Computed values

| Formula | Symmetry | System | Functional | Remark | Result |
|---|---|---|---|---|---|
| the gas-phase dissociation AlCl(OH)2⁻ → Al(OH)2⁻ + Cl | - | - | ωB97M-V//ωB97X-D3(BJ) | not checked against measurements | energy change on dissociation at 0 K 4.01 eV |
| SiO2 | P3121 | α-quartz structure, in hydrostatic tension | r2SCAN meta-GGA | the structure may change to another form before the highest stress; past the peak, where the crystal may have given way | mean stress σ_m in hydrostatic tension at 19% mean normal strain 30.0 GPa |
| adsorbed SiHCl₃ on Ir(111) | - | - | rev-vdW-DF2 | some starts fell apart, so it may be short-lived | Cl–Si bond length in the adsorbate 2.05 angstrom; Si–H bond length in the adsorbate 1.48 angstrom |
| B-Ta2O5 | C2/c | Rh on Ta's site | DD-RSH-CAM | the carriers may be the host's own; a charge may not be stable | most positive stable charge state 3 e |
| alpha-Al2O3 | R-3c | Mo on Al's site, in its lowest form at each charge | HSE06 hybrid DFT | the supercell may bias an open shell's anisotropy; not checked against measurements | lowest principal elastic dipole moment at charge -1 and E_F = E_v (positive sign: defect expands the lattice) 8.8 eV; median eigenvalue of P_ij for q = -1 and E_F = E_v (positive = lattice expansion) 22.3 eV; highest principal component of the elastic dipole tensor, P_max (charge state -1, Fermi level at the valence band maximum, positive for expansion of the host) 22.3 eV |
| gallium arsenide | - | point defect As_{Ga}, charge +1, spin 1/2, about Td symmetry, nucleus: As with 4 As at 2.53 to 2.54 Å, part of the defect, 2.53 Å from the atom with the most spin | PBEsol on HSE06 geometries | - | quadrupole coupling constant e²qQ/h of ⁷⁵As 0.00 MHz; Voronoi spin population of the atom 0.081 electrons |
| monoclinic zirconia | - | point defect Co_{Zr}, global-minimum configuration found for each charge state | HSE06 hybrid DFT | the supercell may bias an open shell's anisotropy; not checked against measurements | lowest principal elastic dipole moment at charge -1 and E_F = E_v (positive sign: defect expands the lattice) -7.3 eV; median eigenvalue of P_ij for q = -1 and E_F = E_v (positive = lattice expansion) -3.9 eV; highest principal component of the elastic dipole tensor, P_max (charge state -1, Fermi level at the valence band maximum, positive for expansion of the host) -1.0 eV |
| amorphous gallium-zinc oxide (1:2 Ga:Zn) | - | O atom (neighbours Ga at 1.78 Å (which has 3 O), Zn at 1.93 Å (4 O), Zn at 1.99 Å (4 O); 2.95 Å from the defect) at an O vacancy (charge +1; the missing O was bonded to 2 Ga and 1 Zn; nearest metals Ga at 1.7 Å, Ga at 1.7 Å, Zn at 2.2 Å, Zn at 2.7 Å and Zn at 3.6 Å) | HSE06 on r2SCAN geometries | a learned potential made the glass; this form is never the stable one in HSE06 | s contribution to the local spin moment in the PAW sphere 0.003 electrons; p component of the local spin magnetization in the PAW sphere 0.056 electrons |
| intact O₂ molecule in the interstitial space of amorphous In–Ga–Zn oxide (In/Ga/Zn = 1/2/1) | - | void-adjacent site whose q = 0 configuration is triplet O₂ with neither O metal-bound | HISS | a learned potential made the glass; not checked against measurements, and a related check on crystals missed; one site in one model | effective U of the defect 0.43 eV |
| wurtzite GaN with Zn on 8.33% of the cation sites and Zr on 8.33% of the cation sites | - | (0001) film at -2% biaxial strain, one quasi-random Ga40Zn4Zr4N48 cell, single domain | DFT (PBEsol) | the same calculation in r2SCAN+rVV10 missed its lab check | effective piezoelectric coefficient d33,f of a clamped film along the film normal 2.28 pm/V |
| cyclo[CH₂CH₂CH₂CH₂CH₂] on Ru/Si-terminated RuSi(110) in the CsCl structure type | - | - | detailed balance with unit sticking on r2SCAN+rVV10//rev-vdW-DF2 | the same calculation in rev-vdW-DF2 missed its lab check on binding energies | log10(k_d/s⁻¹) for desorption at 200 °C 9.5; log10(k_d/s⁻¹) for desorption at 300 °C 10.7; log10(k_d/s⁻¹) for desorption at 400 °C 11.5 |
| gaseous SiCl2(NEtMe) | - | name: dichloro(ethylmethylamido)silicon | CCSD(T)//ωB97X-D3(BJ) | not checked against measurements | vertical ionization energy 7.59 eV; adiabatic ionization potential 6.54 eV; VEA 1.17 eV; adiabatic electron affinity (AEA) 2.30 eV; VDE of the anion 3.30 eV |
| clean Ru(0001) | - | reaction Ru(EtCp)(NC4H4) → C11H12NRu* + H* (by C-H scission; Ru(EtCp)(NC4H4) = (ethylcyclopentadienyl)(pyrrolyl)ruthenium) at a full inhibitor layer of aniline (bound by aniline → C6H6N* + ½ H2; 1.9 per nm²), 1.57 nm² periodic slab model | r2SCAN+rVV10 | not checked against measurements; a spectator ligand has slipped on or left its metal; no path to this product was searched; the inhibitors move aside, over an unknown barrier | E(adsorbed products) − E(separated reactants) -1.86 eV |
| germanium | - | C_{Ge}–Fᵢ pair, at the measured lattice, charge +1, atom: F with 2 Ge at 1.88 to 1.94 Å, part of the defect | PBEsol ΔSCF on r2SCAN geometries | such values missed their lab check, which had only other elements; one k-point can split like atoms by about 0.3 eV | ΔE_B(F 1s) relative to F_i (q = -1) 3.57 eV |
| gas-phase reaction SnEt4 + H2O → SnEt3(OH) + C2H6 | - | - | transition-state theory on CCSD(T)//PBE0-D3(BJ) | not checked against measurements; the barrier from the reactants' complex may be much higher | log10 of the rate per molecule in s⁻¹ at a co-reactant partial pressure of 100 Pa and 200 °C -13.9; log10 of the rate per molecule in s⁻¹ at a co-reactant partial pressure of 100 Pa and 300 °C -11.0; log10 of the rate per molecule in s⁻¹ at a co-reactant partial pressure of 100 Pa and 400 °C -8.9 |
| beta-silicon nitride | P6₃/m | Al_{Si}–v_{N} pair, charge +1, spin 1/2, on the N site with 3 Si at a mean 1.73 Å, about Cs symmetry, nucleus: N with 3 Si at 1.69 to 1.76 Å, 1.69 Å from the atom with the most spin, mean of 2 alike, the higher in isotropic coupling's size of 2 such | HSE06 hybrid DFT | this charge is never the stable one | ¹⁴N A-tensor eigenvalue of smallest magnitude 4.42 MHz; principal component of A(¹⁴N) with the second-largest magnitude 4.51 MHz; principal ¹⁴N hyperfine coupling constant of largest magnitude 9.52 MHz; core-polarization correction to the ¹⁴N Fermi-contact hyperfine coupling -1.43 MHz |
| cleavage of the CrO–Br bond in gas-phase CrOBr | - | - | B2GP-PLYP-D3(BJ)//ωB97X-D3(BJ) | not checked against measurements; spin-contaminated | ΔE_diss(0 K) 3.82 eV |
| amorphous mixed oxide of indium, gallium and zinc in the atomic proportions 1:3:2 | - | O atom (bonded to 2 Ga and 1 Zn at 1.83 to 1.99 Å) (the lower in coupling of 2 such), pristine, quenched model 4 | LAK on r2SCAN geometries | such values missed their lab check; a learned potential made the glass | ¹⁷O quadrupole coupling C_Q (eQV_zz/h) 2.73 MHz |
| interstitial-type O defect near the boundary of non-crystalline Al₂O₃ on non-crystalline InGaZnO₄ | - | 1.5 Å deep in the amorphous InGaZnO₄ measured from interface #1, number of bonds: 1 to O for charge +2 e, 1 to Al and 1 to Ga for charge -2 e | TASK | one site in one model; shallow levels aren't counted; includes a wider rearrangement of the stack; the defect moves or rebonds away from this site; its depth differs with its charge | energetically favored charge state with the Fermi level at the top of the valence band of amorphous InGaZnO₄ 2 e; defect charge state with the Fermi level at the conduction band edge of amorphous InGaZnO₄ -2 e |
| gas-phase reaction Mo(acac)3 → Mo(acac)2(CH3) + CH3C(O)CHCO | - | acac: acetylacetonate | PBE0-D3(BJ) | not checked against measurements | ΔH_298K of reaction 307.9 kJ mol⁻¹; ΔS at 298 K and 1 bar 232 J/(mol K) |
| the aqueous cleavage of the Si-H bond of Si(SiH3)3-H (a cluster model of silicon) by water (helped by ethylenediamine) | - | 3 further explicit waters, etchant at 1 mol/L, associative path | ωB97M-V/SMD//B3LYP-D4 | this method missed its lab check | gas-phase electronic contribution to the activation free energy at 25 °C 31.5 kJ mol⁻¹; continuum solvation contribution to the Gibbs energy of activation at 25 °C 11.0 kJ mol⁻¹; zero-point component ΔE_ZPE of the Gibbs activation energy at 25 °C -6.3 kJ mol⁻¹; thermal enthalpy component of the free energy barrier at 25 °C 0.7 kJ mol⁻¹; −TΔ‡S (25 °C) 53.6 kJ mol⁻¹ |
| fluorine-terminated bixbyite-type In₂O₃(111) with a F surface density of 3.4 nm⁻² | - | reaction InBr* + 2 F* → In vacancy + InF2Br(g) at a top In atom (originally bonded to 3 O and 3 F), in-plane supercell area: 1.78 nm2 | rev-vdW-DF2//r2SCAN+rVV10 | not checked against measurements | desorption energy of the volatile etch product 5.22 eV |
| gaseous ZrH2Cl⁺ | - | cation of: chlorodihydridozirconium | ωB97M-V//ωB97X-D3(BJ) | - | lowest-energy spin multiplicity 1 |
| a free-standing (0001) film of 6 cation layers cut from wurtzite (P63mc) AlN | - | 2×2 cell, with 3 × (NH2⁻ added on the positive face and H⁺ added on the negative face) per 33 Å² cell | r2SCAN+rVV10 | not checked against measurements | interlayer separation Δz between cation planes 1 and 2 (plane 1 at the positive polar surface) 2.498 angstrom; interlayer separation Δz between cation planes 2 and 3 (plane 1 at the positive polar surface) 2.496 angstrom; interlayer separation Δz between cation planes 3 and 4 (plane 1 at the positive polar surface) 2.496 angstrom; interlayer separation Δz between cation planes 4 and 5 (plane 1 at the positive polar surface) 2.496 angstrom; interlayer separation Δz between cation planes 5 and 6 (plane 1 at the positive polar surface) 2.500 angstrom |
| gas-phase reaction NbF4(OMe) → NbF4 + OMe | - | - | ωB97M(2)//PBE0-D3(BJ) | not checked against measurements | bond dissociation enthalpy at 298 K 382.7 kJ mol⁻¹ |
| Co(CO)₃(NO)(a) → Co(CO)₂(NO)(a) + CO(a) on the cobalt (0001) surface | - | - | harmonic transition-state theory on r2SCAN+rVV10//rev-vdW-DF2 | the same calculation in rev-vdW-DF2 missed its lab check on barriers; its magnetic state may differ from rev-vdW-DF2's; it probably has a faster way to split; no saddle, as the path falls straight to the products | log10 of the site-normalized backward rate constant in s⁻¹ at unit coverages, 300 °C 10.8; log10 γ at 300 °C, γ = reaction probability per gas-surface collision 0.0 |
| adsorbed Si₂H₆ on Mo(321) | - | - | detailed balance with unit sticking on RPBE//rev-vdW-DF2 | the same calculation in rev-vdW-DF2 missed its lab check on binding energies; some starts fell apart, so it may be short-lived | log10(k_d/s⁻¹) for desorption at 200 °C -3.5; log10(k_d/s⁻¹) for desorption at 300 °C 0.1; log10(k_d/s⁻¹) for desorption at 400 °C 2.5 |
| gas-phase reaction Hf(NMe2)3(acac) → Hf(NMe2)3 + acac | - | acac: acetylacetonato | a collision-limit estimate on ωB97M-V//PBE0-D3(BJ) | not checked against measurements | log10 of an upper bound on the high-pressure rate constant in s⁻¹ at 200 °C -37.8; log10 of an upper bound on the high-pressure rate constant in s⁻¹ at 300 °C -27.5; log10 of an upper bound on the high-pressure rate constant in s⁻¹ at 400 °C -20.3 |
| F on O's site in amorphous Ga-Zn oxide (Ga:Zn = 1:5) | - | at an O site originally bonded to Ga at 1.82 Å, Zn at 1.96 Å, Zn at 2.02 Å, Zn at 2.38 Å | r2SCAN meta-GGA | a learned potential made the glass; not checked against measurements; one site in one model | O vacancy filling energy relative to ½F₂ (q = 0 empty, q = +1 filled, E_F at the CBM, negative if exothermic) -4.15 eV; O vacancy filling energy relative to ½F₂ (q = +2 empty, q = +1 filled, E_F at the CBM, negative if exothermic) -5.13 eV |
| Al(CH3)2Cl adsorbed on Al-terminated θ-CuAl2(001) precovered with 2.2 acac per nm² | - | 1.83 nm² cell, acac: acetylacetonate | optB88-vdW//rev-vdW-DF2 | the same calculation in rev-vdW-DF2 missed its lab check on clean surfaces; the surface itself rearranges; the layer has a lower arrangement that the search missed | adsorption energy E_ads (negative = bound) -1.79 eV |
| initially bare Si(100), with buckled dimers (p(2×2)), after adsorbing 3.4 HBr per nm² | - | 1.18 nm² cell | r2SCAN+rVV10 | - | ⟨q_Bader⟩, added H, CN_Si = 1 -0.65 e; average H–Si distance for added H with 1 bonded Si neighbours 1.489 angstrom |
| Br⁻ + GeF₃⁺ ion-pair channel of gas-phase GeF₃Br under electron impact | - | - | B2GP-PLYP-D3(BJ)//ωB97X-D3(BJ) | not checked against measurements | thermodynamic threshold (T = 0 K) 10.24 eV |